Computed values

r²SCAN predicts that TaMo (P4/nmm) (remark: metallic, and in good metals electrons carry most of the heat) has a Pugh's ratio B/G of 2.84, a P-wave velocity VP of 5.04 km s⁻¹, a sound velocity vT (shear mode) of 2.47 km s⁻¹, a mean acoustic wave velocity of 2.77 km s⁻¹, a Debye temperature θD of 323 K and an amorphous limit of the lattice thermal conductivity of 0.85 W m-1 K-1.
r²SCAN gives ErNiGe2 (Cmcm) an unscreened Drude ħω_p of 4.70 eV, a smallest principal Drude plasma energy ħω_p of 3.63 eV, a lowest-energy plasmon of 16.77 eV, a solar absorptance of an opaque sample of 44 %, a luminous transmittance of a 10 nm thick film of 28 % and a width of the hyperbolic frequency range of 0.00 eV.